With DFT-PBEsol, we obtain for In2BiTe in P4/mmm a formation energy of -0.13 eV per atom.